First-principles data

Crystal	System	Functional	Remark	Result
amorphous SiO2 with 4.1 OH per nm²	N atom (in C12H33HfN4; bonded to H, 2 C and Hf; donating an H bond to O) of reacted Hf(NEtMe)4 (turned into C12H33HfN4 (with H from the slab, on O)), coverage 0.69 per nm²	PBEsol ΔSCF on r²SCAN+rVV10 geometries	not checked against measurements; one small patch, and a learned potential made the glass; the surface is metastable, as it has a lower form; other products may be lower	binding-energy offset of the N 1s photoemission line from that of N bonded to one Hf and 2 C in Hf(NMeEt)4 gas 1.77 eV
O(2×1)/Mo(110) with threefold-hollow adsorption at θ_O = 0.5	N atom (bonded to H and 2 C) of intact adsorbed imidazole, surface coverage 0.89 nm⁻²	RPBE ΔSCF on r²SCAN+rVV10 geometries	not checked against measurements; at best metastable, as a reacted form is lower	core-level N 1s binding-energy shift (relative to N bonded to H and 2 C in gaseous imidazole, after adding the adsorbate-free surface's work function) -0.54 eV